Calculated properties

* cubic Mn4K3F12 (Im-3m): r2SCAN+U mean Bader effective charge Q_B of K 0.90 e, mean Bader effective charge Q_B of Mn 1.76 e, mean Bader effective charge Q_B of F -0.81 e
* tetragonal Ga8Ca (I4/mmm): r²SCAN mean Bader effective charge Q_B of Ca 1.33 e, mean Bader effective charge Q_B of Ga -0.17 e
* hexagonal Sn3Sc5 (P63/mcm): r²SCAN mean Bader effective charge Q_B of Sc 1.31 e, mean Bader effective charge Q_B of Sn -2.18 e
* orthorhombic Sn5Ir3Ba2 (Ibam): r²SCAN mean Bader effective charge Q_B of Ba 1.24 e, mean Bader effective charge Q_B of Ir -1.23 e, mean Bader effective charge Q_B of Sn 0.24 e
* orthorhombic AuBa (Cmcm): r²SCAN mean Bader effective charge Q_B of Ba 1.21 e, mean Bader effective charge Q_B of Au -1.21 e
* Cr5CoRh6 (Immm): r²SCAN mean Bader effective charge Q_B of Cr 0.83 e, mean Bader effective charge Q_B of Co 0.22 e, mean Bader effective charge Q_B of Rh -0.73 e
* orthorhombic Ga2Y5Si2 (Cmce): r²SCAN mean Bader effective charge Q_B of Y 1.52 e, mean Bader effective charge Q_B of Ga -1.88 e, mean Bader effective charge Q_B of Si -1.93 e
* VFe5Si4 (P4/mmm): r²SCAN mean Bader effective charge Q_B of V 0.94 e, mean Bader effective charge Q_B of Fe -0.57 e, mean Bader effective charge Q_B of Si 0.48 e
* Ba3MgAu3 (C2/m): r²SCAN mean Bader effective charge Q_B of Ba 1.17 e, mean Bader effective charge Q_B of Mg 1.28 e, mean Bader effective charge Q_B of Au -1.59 e
* trigonal OsCrPbO6 (P312): r²SCAN mean Bader effective charge Q_B of Pb 1.61 e, mean Bader effective charge Q_B of Cr 1.97 e, mean Bader effective charge Q_B of Os 2.62 e, mean Bader effective charge Q_B of O -1.03 e
* orthorhombic MnCaB4 (Pbam): r²SCAN mean Bader effective charge Q_B of Ca 1.35 e, mean Bader effective charge Q_B of Mn 0.77 e, mean Bader effective charge Q_B of B -0.53 e
* orthorhombic In3HfMg2 (Cmmm): r²SCAN mean Bader effective charge Q_B of Mg 1.49 e, mean Bader effective charge Q_B of Hf 0.66 e, mean Bader effective charge Q_B of In -1.21 e
* CaLaFeVO6 (P1): r2SCAN+U mean Bader effective charge Q_B of Ca 1.61 e, mean Bader effective charge Q_B of La 2.15 e, mean Bader effective charge Q_B of Fe 1.91 e, mean Bader effective charge Q_B of V 2.21 e, mean Bader effective charge Q_B of O -1.31 e
* orthorhombic Rh6NiMo5 (Immm): r²SCAN mean Bader effective charge Q_B of Mo 0.73 e, mean Bader effective charge Q_B of Ni -0.04 e, mean Bader effective charge Q_B of Rh -0.60 e
* tetragonal GaIn2Zn2 (P4/mbm): r²SCAN mean Bader effective charge Q_B of Zn -0.12 e, mean Bader effective charge Q_B of In 0.19 e, mean Bader effective charge Q_B of Ga -0.15 e
* tetragonal BiZr8 (I4/mmm): r²SCAN mean Bader effective charge Q_B of Zr 0.19 e, mean Bader effective charge Q_B of Bi -1.45 e